| crystal | space group | system | method | remark | result |
|---|---|---|---|---|---|
| α-cristobalite SiO₂(101) with single silanols (one OH per surface Si) at 4.9 per nm² | - | reaction O-H* + MoCl5 → O-MoCl4* + HCl (first ligand exchange), periodic surface cell, 1.63 nm² | r2SCAN+rVV10 | - | Mo-O bond length of the newly formed bond in the product 1.79 Å |
| *PF₂O → *PF₂ + *O over Ru(0001) | - | - | rev-vdW-DF2 | - | O-P bond length in the transition state (breaking bond) 2.05 Å; imaginary frequency of the transition state (magnitude, rigid slab) 344 cm-1; net atomic Bader charges summed over the adsorbate in the transition state -0.73 e; ΔE_ZPE‡ for the forward reaction -0.05 eV |
| free pair of neutral zirconium and niobium atoms | - | collision: head-on, energy: CM frame, electronic state: lowest found | scalar-relativistic r2SCAN | not checked against measurements | minimum interatomic separation R_min in a collision at 1000 eV 0.656 Å; minimum interatomic separation R_min in a collision at 3000 eV 0.4681 Å |
| amorphous In-Ga-Zn-O (In:Ga:Zn = 2:1:1) | - | O atom (bonded to 2 In and 1 Ga at 1.84 to 2.16 Å), defect-free quenched configuration #2 | r2SCAN | such values missed their lab check; a learned potential made the glass | C_Q (e²qQ/h) of ¹⁷O 5.12 MHz; asymmetry parameter η of the electric field gradient tensor 0.79 |
| glassy InGaZnO₄ | - | In atom (bonded to 6 O; 3.86 Å from the defect) at an O vacancy holding two H (charge 0; as two H on metals; the missing O was bonded to 2 Ga and 1 Zn; nearest metals Ga at 1.9 Å, Zn at 2.1 Å, Ga at 2.5 Å, Ga at 3.1 Å and Zn at 3.4 Å) | LAK on r2SCAN geometries | such values missed their lab check, which had only other elements; a learned potential made the glass; the sign means little, as η is near 1 | ¹¹⁵In C_Q 203 MHz |
| W(110) (clean surface) | - | reaction Hf(NMe2)4 → C8H23HfN4* + H* (by C-H scission; Hf(NMe2)4 = tetrakis(dimethylamido)hafnium) at a full inhibitor layer of p-toluidine (bound by toluidine → C7H8N* + ½ H2; 2.0 per nm²), 1.48 nm² supercell, gas pressure 10 Pa | transition-state theory on rev-vdW-DF2//r2SCAN+rVV10 | not checked against measurements; an unconfirmed saddle; the inhibitors move aside, over an unknown barrier; with estimated vibrations | log10 of the rate constant from the adsorbed state in s⁻¹ at 250 °C -6.7 |
| La₂C₂Cl | No. 15 | r2SCAN-optimized geometry with lattice parameters b < c < a | LAK + Boltzmann transport with a constant mean free path | the same calculation in r2SCAN missed its lab check; the mean Hall coefficient's sign depends on the scattering that is assumed; so anisotropic that a polycrystal's value can lie far from the mean; numerically unsure, as it hardly conducts in one direction | ordinary Hall coefficient R0 in the weak-field limit at 295 K, averaged over directions (negative for electron-like carriers) 15.8 ×10⁻¹⁰ m³/C |
| ordered Hf₀.₅Zr₀.₅O₂ | No. 7 | missing O atom, on the O sublattice with 2 Hf and 2 Zr neighbours, average bond length 2.19 Å, total magnetization 1 μB for q = +1 and 0 μB for q = 0, in a metastable structure at q = +1 | HISS | such values missed their lab check | photon energy of vertical emission on electron capture at charge +1, if radiative 0.97 eV; vertical electron photoionization energy of the defect in charge state 0 3.05 eV |